With DFT (r2SCAN), we obtain for Ti2SiGe (Pmmm) a lattice constant a of 3.649 Å, a lattice constant b of 3.766 Å, a lattice constant c of 4.448 Å, a density of 5.336 g/cm³, a mean distance to the nearest neighbour of 2.622 Å and a shortest distance from Si to its first shell of neighbours of 2.622 Å.
With DFT (r2SCAN), we obtain for TaWS5 (C2/c) (at 3 GPa) a lattice constant a of 9.996 Å, a lattice constant b of 7.326 Å, a lattice constant c of 8.616 Å, a density of 5.986 g/cm³, a mean distance to the nearest neighbour of 2.320 Å and a shortest distance from S to its first shell of neighbours of 2.297 Å.
With DFT (r2SCAN), we obtain for Al4SiO8 (C2/m) a lattice constant a of 11.77 Å, a lattice constant b of 2.855 Å, a lattice constant c of 9.033 Å, a density of 3.551 g/cm³, a mean distance to the nearest neighbour of 1.762 Å and a β of the conventional cell of 125.5 °. When Al4.8Si1.2O9.6 (alloy, mullite, Pbam) is measured, the density is 3.12 g/cm³ (single crystal, X-ray density).
Calculations on Ta4TiPt3 (Cmmm) with DFT (r2SCAN) yield a lattice constant a of 7.658 Å, a lattice constant b of 8.420 Å, a lattice constant c of 4.108 Å, a density of 17.01 g/cm³ and a mean distance to the nearest neighbour of 2.785 Å.